Simulation summary

reaction Ru(C2H5)Cp(CO)2* → Ru(cyclo[CCHCHCHCH])(C2H5)(CO)2* + H* on Ru(0001) precovered with 5.0 O per nm², 1.59 nm² surface supercell; harmonic transition-state theory on rev-vdW-DF2 (remark: this method missed its lab check on clean surfaces' barriers; may be too fast, as any rise to the separated fragments isn't counted); log10 of the rate constant of the forward reaction in s⁻¹ at 200 °C: 9.2; log10 of the rate constant of the forward reaction in s⁻¹ at 300 °C: 9.7; log10 of the rate constant of the forward reaction in s⁻¹ at 400 °C: 10.1; common logarithm of the reaction probability per surface collision from the gas phase at 300 °C, layer blocking not included: 0.0
a free-standing (100) film of 6 cation layers cut from polar orthorhombic (Pca21) ZrO2, polar axis c, at +3% biaxial strain, bare; r²SCAN+rVV10 (remark: not checked against measurements; it may have no barrier to the lower form; only metastable); surface stress component parallel to the 5.21 Å lattice vector (positive = tensile): -3.04 N/m; surface stress perpendicular to the 5.21 Å cell edge (tensile positive): -3.49 N/m; surface shear stress magnitude along the 5.21 Å cell vector: 0.83 N/m
Ti in place of one Si atom 0.6 Å below the Si-terminated hexagonal MoSi2(10-11) surface; r²SCAN+rVV10 on rescaled rev-vdW-DF2 geometries (remark: the same calculation in rev-vdW-DF2 missed its lab check on pure metals); formation energy of substitutional Ti on the Si site (referenced to the elemental solids): -0.08 eV; segregation energy relative to the equivalent site 4.5 Å below the surface (negative if this site is favored): -0.59 eV
surface reaction cyclo[CH(SiCl3)CHCHCHCH]* → cyclo[CH(SiCl2)CHCHCHCH]* + Cl* over the Si-terminated (110) plane of Mo3Si; RPBE//rev-vdW-DF2 (remark: DFT didn't follow the whole path; the reactant is unbound in this method, so this means little); activation barrier relative to the adsorbed reactant: 0.56 eV
gas-phase dissociation MoOCl(NEt2) → MoO(NEt2) + Cl; B2GP-PLYP-D3(BJ)//ωB97X-D3(BJ) (remark: not checked against measurements; a ground state's spin is unsure); BDE(0 K): 4.50 eV
aminated monoclinic HfO2(001), with 3.8 bridging NH2 and 3.8 bridging OH per nm², etch step *Hf + *NH2 + HBr(g) → *Hf-Br + NH3(g) (HBr turning NH2 into NH3), 1.06 nm² cell; r²SCAN+rVV10 (remark: the surface is metastable, as it has a lower form); bond length of the newly formed Hf–Br bond in the product state: 2.72 angstrom
a-In–Ga–Zn–O with cation ratio In:Ga:Zn = 2:1:2, O atom (of a hydroxyl; neighbours Zn at 1.96 Å (which has 4 O), Zn at 2.28 Å (5 O), In at 2.53 Å (6 O); H at 0.968 Å; 0.97 Å from the defect) at interstitial H (charge -1; as a hydroxyl; nearest metals Zn at 2.5 Å, In at 2.6 Å, Ga at 2.6 Å, Zn at 2.6 Å and Zn at 2.7 Å); r2SCAN meta-GGA (remark: such values missed their lab check; a learned potential made the glass; it may ionize in a larger cell; metals trap two of the electrons, and in HSE06 such forms are almost never as stable as charge +1); C_Q(¹⁷O): -6.74 MHz; electric field gradient asymmetry parameter: 0.68
bare C54-TiSi2(001), C atom (bonded to O, and to 2 Si and Ti of the surface) of intact adsorbed CO, coverage 0.64 per nm²; r²SCAN ΔSCF on r²SCAN+rVV10 geometries (remark: not checked against measurements; the thin slab distorts; the surface is metastable, as it has a lower form); chemical shift of the carbon 1s binding energy relative to carbon bonded to oxygen in CO vapour, corrected by adding the work function of the adsorbate-free surface: -8.60 eV; initial-state contribution to the C 1s core-level shift relative to C bonded to O in gas-phase CO, with the work function of the adsorbate-free surface added: -1.78 eV; final-state component ΔE_final of the C 1s shift from C bonded to O in CO gas, after addition of the work function of the surface without adsorbate: -6.82 eV
TiO2 in its rutile form, (110) epilayer, biaxial strain -0.5%, SG Imma; r²SCAN+rVV10 (remark: not checked against measurements; its symmetry isn't settled); deformation energy vs. the unstressed lattice: 3.1 meV per formula unit; avg. in-plane stress (tensile +, compressive −): -3.3 GPa
a-Si3N4 slab terminated by NH2 (4.3 nm⁻²) and NH (4.3 nm⁻²), reaction [CH3O3S]* + HfCl4 → Cl* + [CH3O3S]HfCl3 at a full inhibitor layer of methanesulfonic acid (bound by MeSO3H + NH2* → CH3SO3* + NH3; 3.4 per nm²), in-plane cell area 1.16 nm², pressure of the gas 10 Pa; transition-state theory on HSE06-D3(BJ)//r²SCAN+rVV10 (remark: not checked against measurements; its edge-sharing tetrahedra may be unusually reactive; one patch of a glass that a learned potential made; the slab has a lower form; with estimated vibrations); −kB d ln k_des/d(1/T) of the gaseous product at 250 °C: 1.13 eV; log10 of the first-order rate constant for desorption of the gaseous product in s⁻¹ at 250 °C: 8.4
NiSi (Pnma, #62), magnesium at the silicon position (MgSi); LAK + defect scattering theory (remark: not checked against measurements); isotropic average of the dilute-limit defect resistivity per at.%: 6.39 μΩ cm per at.%
amorphous In-Ga-Zn oxide (In:Ga:Zn = 3:1:2), O atom (of a hydroxyl; neighbours In at 2.12 Å (which has 5 O), In at 2.14 Å (5 O); H at 0.981 Å; 0.98 Å from the defect) at interstitial H (charge +1; as a hydroxyl; nearest metals In at 2.6 Å, In at 2.7 Å, In at 2.7 Å, Zn at 2.9 Å and Ga at 3.0 Å); HSE06 on r²SCAN geometries (remark: such values missed their lab check; a learned potential made the glass; the structure isn't a minimum in HSE06); C_Q(¹⁷O): 6.69 MHz; electric field gradient asymmetry parameter: 0.59